Calculations on an In atom (bonded to 5 O; 2.72 Å from the defect) at interstitial H (charge +1; as a hydroxyl; nearest metals Ga at 2.4 Å, In at 2.6 Å, In at 2.7 Å, Zn at 2.8 Å and In at 3.0 Å) in amorphous In-Ga-Zn oxide (In:Ga:Zn = 3:1:1) with r2SCAN (remark: such values missed their lab check, which had only other elements; a learned potential made the glass) yield a ¹¹⁵In NMR quadrupolar coupling parameter C_Q of -150 MHz and an EFG asymmetry parameter η of 0.30.